DFT results

Crystal; Symmetry; Method; Result
SrAu4Sn12; #204; r²SCAN; "strontium 4d density of states at the Fermi energy per eV per strontium atom 0.17; gold 5d density of states at the Fermi energy per eV per gold atom 0.031; tin 5s density of states at the Fermi energy per eV per tin atom 0.032; tin 5p density of states at the Fermi energy per eV per tin atom 0.41"
ScPt2In; #63; r²SCAN; "scandium 3d density of states at the Fermi energy per eV per scandium atom 0.51; platinum 5d density of states at the Fermi energy per eV per platinum atom 0.19; indium 5s density of states at the Fermi energy per eV per indium atom 0.094; indium 5p density of states at the Fermi energy per eV per indium atom 0.45"
Mg2Ga; Pnma; r²SCAN; "gallium 4s density of states at the Fermi energy per eV per gallium atom 0.073; gallium 4p density of states at the Fermi energy per eV per gallium atom 0.53"
Ba2Ga2Ge2As; #12; r²SCAN; arsenic 4p density of states at the Fermi energy per eV per arsenic atom 0.087
Ta6CrFe5; Cmmm; r²SCAN; "tantalum 5d density of states at the Fermi energy per eV per tantalum atom 0.50; chromium 3d density of states at the Fermi energy per eV per chromium atom 0.46; iron 3d density of states at the Fermi energy per eV per iron atom 0.50"
CaZn2Si2; #129; r²SCAN; "calcium 3d density of states at the Fermi energy per eV per calcium atom 0.12; zinc 3d density of states at the Fermi energy per eV per zinc atom 0.011; silicon 3p density of states at the Fermi energy per eV per silicon atom 0.25"
Pd4PtZn5; #123; r²SCAN; "palladium 4d density of states at the Fermi energy per eV per palladium atom 0.11; platinum 5d density of states at the Fermi energy per eV per platinum atom 0.13; zinc 3d density of states at the Fermi energy per eV per zinc atom 0.007"
VIrSi; P-6m2; r²SCAN; "vanadium 3d density of states at the Fermi energy per eV per vanadium atom 1.24; iridium 5d density of states at the Fermi energy per eV per iridium atom 0.34; silicon 3p density of states at the Fermi energy per eV per silicon atom 0.20"